DFT results

InGaSe2 in P-6m2, +1.6% biaxial strain in the (0001) plane, other dimensions held by r2SCAN+D3(BJ) → mean distance to the nearest neighbour 2.553 Å, shortest distance from Ga to its first shell of neighbours 2.439 Å, longest distance from Ga to its first shell of neighbours 2.516 Å
Sn3GeSi2N8 in Imm2 by PET-OMAD-S (machine-learned potential) → volume 11.0 Å³/atom
Sm2Fe12P7 in P-6 by PBE → lattice constant a 8.997 Å, lattice constant c 3.669 Å
CoNi3Cu8 in Pm-3m, -1.2% isotropic strain within the (110) plane by SevenNet-l3i5 (machine-learned potential) → volume 13.6 Å³/atom